Computed values

Within DFT-PBE, La3Se2S in Immm is found to have a near-Fermi-level density of states (DOS, window half-width ≈ 0.4 eV) of 0.591 states/eV per atom, a direction-averaged Drude plasma frequency of 4.853 eV, a ρ × λ (directional average) of 13.45 10⁻¹⁶ Ω m² and a LaS–LaSe mixing energy (Fm-3m endmembers as reference) of 6.933 meV per atom.
Within DFT (r2SCAN), neutral H in an interstitial position in MoRuK2O6 in P4/mmm (30-atom supercell) is found to have a near-Fermi-level density of states (DOS, window half-width ≈ 0.4 eV) of 0.291 states/eV per atom.
Within DFT-PBE, tungsten dioxide (WO2) in Cmcm is found to have a near-Fermi-level density of states (DOS, window half-width ≈ 0.4 eV) of 0.792 states/eV per atom.
A Sb dopant on a Sn site (site 2 of 2) in Sn8AuPd in C2 (substituted fraction x = 1/24) was studied in DFT-PBEsol, where its near-Fermi-level density of states (DOS, window half-width ≈ 0.4 eV) equals 0.403 states/eV per atom.
Within DFT-PBE, a neutral C vacancy (site 5 of 5) in Al4HfZrC5 in R3m (33-atom cell) is found to have a near-Fermi-level density of states (DOS, window half-width ≈ 0.4 eV) of 0.081 states/eV per atom.
Within DFT-PBE, a Sb dopant on a Ge site (site 3 of 5) in Sn3Si3CGe5 in P3m1 (substituted fraction x = 1/15) is found to have a near-Fermi-level density of states (DOS, window half-width ≈ 0.4 eV) of 0.171 states/eV per atom.
A neutral Co-on-Ni antisite in NiCoSi4 in R-3m (48-atom supercell) was studied in DFT-PBEsol, where its near-Fermi-level density of states (DOS, window half-width ≈ 0.4 eV) equals 0.221 states/eV per atom.
Within DFT-PBE, neutral H in an interstitial position in Ni2PdPt in Pmmm (32-atom supercell) is found to have a near-Fermi-level density of states (DOS, window half-width ≈ 0.4 eV) of 1.424 states/eV per atom, a spin polarisation near the Fermi level of -50.27 %, a net spin magnetisation per cell of 16.65 μ_B and a max. atomic spin moment ms of 0.791 μ_B.